Simulation summary

pair of neutral Ne and Rb atoms in vacuum, lowest-lying state found, rV(r)/(Z_1Z_2) in atomic units by scalar-relativistic r²SCAN (remark: not checked against measurements) → screening function φ(0.2 Å) 0.268, screening function φ(0.25 Å) 0.212, screening function φ(0.3 Å) 0.167, screening function φ(0.35 Å) 0.133, screening function φ(0.4 Å) 0.107, screening function φ(0.45 Å) 0.0879
an isolated pair of neutral Ge and Hf atoms, lowest electronic state found, the interaction energy over the bare nuclei's repulsion by scalar-relativistic r²SCAN (remark: not checked against measurements) → screening function φ(0.8 Å) 0.0111, screening function φ(0.9 Å) 0.00757
pair of neutral Ne and Ca atoms in vacuum, lowest-lying state found, rV(r)/(Z_1Z_2) in atomic units by scalar-relativistic r²SCAN (remark: not checked against measurements) → screening function φ(1.5 Å) 0.00348, screening function φ(1.6 Å) 0.00241, screening function φ(1.8 Å) 0.00115, screening function φ(2 Å) 0.000591, screening function φ(2.2 Å) 0.000350, screening function φ(2.4 Å) 0.000244
an isolated pair of neutral P and Rh atoms, lowest electronic state found, the interaction energy over the bare nuclei's repulsion by scalar-relativistic r²SCAN (remark: not checked against measurements) → screening function φ(1.1 Å) 0.00662, screening function φ(1.2 Å) 0.00426, screening function φ(1.3 Å) 0.00264, screening function φ(1.4 Å) 0.00148, screening function φ(1.5 Å) 0.000676, screening function φ(1.6 Å) 0.000124
pair of neutral He and N atoms in vacuum, lowest-lying state found, rV(r)/(Z_1Z_2) in atomic units by scalar-relativistic r²SCAN (remark: not checked against measurements) → screening function φ(0.05 Å) 0.754, screening function φ(0.07 Å) 0.684, screening function φ(0.1 Å) 0.599, screening function φ(0.125 Å) 0.542, screening function φ(0.15 Å) 0.491, screening function φ(0.2 Å) 0.403
pair of neutral Mg and As atoms in vacuum, lowest-lying state found, rV(r)/(Z_1Z_2) in atomic units by scalar-relativistic r²SCAN (remark: not checked against measurements) → screening function φ(1.8 Å) 0.000838, screening function φ(2 Å) 0.000175, screening function φ(2.2 Å) -0.000142, screening function φ(2.4 Å) -0.000314
isolated neutral Zn–Zn diatomic system, lowest-lying state found, rV(r)/(Z_1Z_2) in atomic units by scalar-relativistic r²SCAN (remark: not checked against measurements) → screening function φ(0.6 Å) 0.0358, screening function φ(0.7 Å) 0.0246, screening function φ(0.8 Å) 0.0167, screening function φ(0.9 Å) 0.0115, screening function φ(1 Å) 0.00783, screening function φ(1.1 Å) 0.00530
pair of neutral Hf and Os atoms in vacuum, lowest-lying state found, rV(r)/(Z_1Z_2) in atomic units by scalar-relativistic r²SCAN (remark: not checked against measurements; lacks spin-orbit coupling, which matters here) → screening function φ(1.8 Å) -6.76e-05, screening function φ(2 Å) -0.000128
pair of neutral F and Ba atoms in vacuum, lowest-lying state found, rV(r)/(Z_1Z_2) in atomic units by scalar-relativistic r²SCAN (remark: not checked against measurements) → screening function φ(0.2 Å) 0.246, screening function φ(0.25 Å) 0.189, screening function φ(0.3 Å) 0.151, screening function φ(0.35 Å) 0.122, screening function φ(0.4 Å) 0.0994, screening function φ(0.45 Å) 0.0807
pair of neutral C and Ru atoms in vacuum, lowest-lying state found, rV(r)/(Z_1Z_2) in atomic units by scalar-relativistic r²SCAN (remark: not checked against measurements) → screening function φ(1 Å) 0.00665, screening function φ(1.1 Å) 0.00311, screening function φ(1.2 Å) 0.000778, screening function φ(1.3 Å) -0.000751, screening function φ(1.4 Å) -0.00172
pair of neutral Co and As atoms in vacuum, lowest-lying state found, rV(r)/(Z_1Z_2) in atomic units by scalar-relativistic r²SCAN (remark: not checked against measurements) → screening function φ(0.6 Å) 0.0365, screening function φ(0.7 Å) 0.0250, screening function φ(0.8 Å) 0.0170
pair of neutral As and In atoms in vacuum, lowest-lying state found, rV(r)/(Z_1Z_2) in atomic units by scalar-relativistic r²SCAN (remark: not checked against measurements) → screening function φ(0.7 Å) 0.0234, screening function φ(0.8 Å) 0.0164, screening function φ(0.9 Å) 0.0113, screening function φ(1 Å) 0.00768, screening function φ(1.1 Å) 0.00524, screening function φ(1.2 Å) 0.00361